Computed values

compound & case & theory & remark & result \\
\hline
hexafluorobutadiene adsorbed on bare InP(110) & coverage 0.68 per nm², intact & r2SCAN+rVV10 & - & shortest bond from adsorbate C to surface In 2.26 Å; shortest bond from adsorbate C to surface P 1.87 Å; largest change in C-C bond length on adsorption 0.175 Å; largest change in C-F bond length on adsorption 0.097 Å \\
GaMe3 adsorbed on fluorinated bixbyite In2O3(111), with 3.4 bridging F per nm² & coverage 0.56 per nm², intact & r2SCAN+rVV10 & at best metastable, as a reacted form is lower in r2SCAN+rVV10 & shortest bond from adsorbate C to surface In 2.43 Å; shortest bond from adsorbate Ga to surface O 2.01 Å; largest change in Ga-C bond length on adsorption 0.213 Å \\